Al₂₇Fe₇N₃₄ (space group C222, #21) by r2SCAN meta-GGA -> net magnetization after relaxing the spin orientations 0.03 T
PtScGe₂As₅ (space group P-1, #2) by r2SCAN+rVV10 -> formation energy per atom -0.51 eV per atom
CoTl₂F₆ (space group F-43m, #216) by r2SCAN meta-GGA -> atomic volume 16.5 A^3/atom
PbCdPd₂ (space group Fm-3m, #225) by r2SCAN+rVV10 -> net magnetization 0.00 μB/atom
triphylite (FeLiPO₄) by HSE06 hybrid DFT -> calculated E_g (direct) 4.19 eV, calculated density 3.60 g/cc, ΔE vs. competing phases -7 meV per atom; vs measured: density 3.6 g/cm³ (olivine, theoretical density)
ordered Ba₀.₆Ca₀.₄O (space group P3, #143) by r2SCAN meta-GGA -> formation energy per atom -2.89 eV per atom
hexagonal Pd₂Ge (space group P-62m, #189) by DFT (PBEsol) -> bulk modulus K 179 GPa
W₂BaO₇ (space group P-1, #2) by r2SCAN meta-GGA -> net magnetization 0.00 μB/atom